NiZnAs (space group P4/nmm, No. 129), (001) facet, 22.1 Å film by OFR2 (remark: doubtful: it includes the strain energy of another functional's geometry) → specific surface energy 1.01 J/m²
Sr2RhGa6 (space group P-3m1, No. 164), (10-10) facet, 10.4 Å film by PBEsol → specific surface energy 0.65 J/m²